Computed values

Si2H6 adsorbed on non-crystalline SiO2 with 4.1 surface OH groups per square nanometer (1.45 nm² cell) was studied in r²SCAN+rVV10 (remark: one patch of a glass that a learned potential made; the slab has a lower form), where its nearest molecule-to-surface H-H distance equals 1.79 Å.

Within r²SCAN+rVV10, bis(cyclopentadienyl)cobalt adsorbed on amorphous Si3N4 surface with 4.3 NH2 nm⁻² and 4.3 NH nm⁻² (1.16 nm² cell) (remark: one patch of a glass that a learned potential made; the slab has a lower form) is found to have a nearest molecule-to-surface H-H distance of 2.15 Å and a net charge of the adsorbed molecule by Bader charge analysis of -0.01 e.

H2 adsorbed on Si(100)-(2×1), with one H on each dimer atom (1.18 nm² cell) was studied in r²SCAN+rVV10, where its nearest molecule-to-surface H-H distance equals 2.64 Å.

Within r²SCAN+rVV10, H2 adsorbed on MoO2Cl2-reacted AlN(0001) (N-H* → N-MoO2Cl*, HCl byproduct) with an initial termination of NH2 on 3/4 and NH3 on 1/4 of the top Al sites (1.00 nm² cell) (remark: the polar slab has an unscreened field; the precursor's own reaction is doubtful; the reference surface relaxed to a lower form) is found to have a nearest molecule-to-surface H-H distance of 2.38 Å and a net charge of the adsorbed molecule by Bader charge analysis of 0.00 e.